First-principles data

[r2SCAN meta-GGA] Ta2V3Cu in P6_3/mmc: formation energy = -0.04 eV per atom
[r2SCAN meta-GGA] Ca2Zr3O8 in P2_1: density = 4.72 g/cm³, energy above competing phases = 42 meV/atom, cohesive energy = 6.97 eV/atom
[r2SCAN meta-GGA] LiCa2In in Cmcm: formation energy = -0.34 eV per atom
[r2SCAN meta-GGA] ScMn3B2 in P6/mmm: magnetic moment = 1.03 μB per atom